DFT results

Fe3Ir in P4/mmm (+2.4% biaxial strain in the (001) plane) was studied in TM, where its net moment equals 2.25 μB per atom.
Within BEEF-vdW, MgCdHg2Te4 in I-4m2 (remark: doubtful: it includes the strain energy of another functional's geometry) is found to have an energy of formation of -0.20 eV per atom.
Within PBEsol+DMFT, FeAlSi in C2/m is found to have a largest lasting moment of a d shell in the paramagnet of 0.364 μB, a largest instantaneous moment of a d shell of 1.674 μB and a mass enhancement of the quasiparticles of 1.464.
Within PBEsol, CaCoCuSi2 in I-4m2 is found to have a lowest optical phonon at the zone centre (negative if imaginary) of 143.4 cm⁻¹.
PdPt4Ni3 in I4/mmm was studied in EAM (force field), where its lowest optical phonon at the zone centre (negative if imaginary) equals 78.02 cm⁻¹.
PbMn2F6 in P-31m (on the lattice of PbCo2F6) was studied in WC, where its mean electron mass equals 0.62 electron masses.
chalcopyrite AgInSe2 in I-42d (+2.4% uniaxial strain along [001]) was studied in rMGGAC (remark: doubtful: the run may have ended in a false, metastable or unconverged electronic or spin state), where its onset of strong absorption (10 per μm) equals 2.586 eV, its reflectance at 589 nm equals 21.70 %, its refractive index at 589 nm equals 2.712, its extinction coefficient at 589 nm equals 0.275, its refractive index at 193 nm equals 2.428 and its extinction coefficient at 193 nm equals 1.676. As measured, unstrained AgInSe2 (chalcopyrite, I-42d) has a refractive index of 2.62 (at 10600 nm).
Within r2SCAN, IrCoRhAl4 in Amm2 ((001) plane strained biaxially by +1%) is found to have a calculated band gap of 0.00 eV.